PBE0-D3(BJ) run on gas-phase reaction SnMe3(NHiPr) → SnMe3(NH2) + propene finished: imaginary frequency of the transition state (absolute value) = 1020 cm^-1, C-H distance of the breaking bond at the TS = 1.722 Å, N-C distance of the breaking bond at the TS = 1.556 Å, TS N-H bond distance (bond being made) = 1.144 Å
HISS run on ordered Hf0.5Zr0.5O2 in Pc, Pt-on-Hf substitution, overall spin moment 0 μB when the defect charge is -2, 1 μB when it is -3, metastable arrangement when it is -2 (remark: it has rearranged away from the named sites; one charge is never the lowest (negative U); such values missed their lab check) finished: E_rel (q = -2, from the q = -3 geometry) = 1.92 eV, Huang–Rhys factor on the q = -2 potential energy surface, starting from the q = -3 structure = 44, effective phonon frequency ħΩ for charge state -2 in the -2/-3 configuration coordinate diagram = 41 meV, E_rel (q = -3, from the q = -2 geometry) = 1.89 eV, Huang–Rhys factor on the q = -3 potential energy surface, starting from the q = -2 structure = 61, effective phonon frequency ħΩ for charge state -3 in the -2/-3 configuration coordinate diagram = 28 meV
CCSD(T)//ωB97X-D3(BJ) run on gas-phase dissociative electron attachment e⁻ + 1-C6H12 → CH2CHCH2CH2CH2⁻ + CH3, parent molecule: 1-hexene (remark: not checked against measurements) finished: thermochemical threshold at 0 K = 3.64 eV
HSE06 (partly with r2SCAN force constants) + T-matrix and Boltzmann transport run on diamond (C), substitutional Cu dopant, net charge: -1, unpaired electrons: 2, free-carrier scattering omitted (remark: the same calculation in r2SCAN missed its lab check on dopants that give free carriers; leaves out scattering by the defect's spin or reorientation; rough, as its spin state depends on the k-points) finished: lattice heat conductivity for 1 × 10¹⁷ defects per cubic centimetre at 300 K = 2570 W m-1 K-1, lattice thermal conductivity κ_L (300 K, 1e18 defects/cm³) = 2290 W m-1 K-1, 300 K lattice thermal conductivity at a defect density of 1E19 cm-3 = 1420 W m-1 K-1, lattice contribution to the thermal conductivity at 300 K with 1 × 10²⁰ defects per cm³ = 470 W m-1 K-1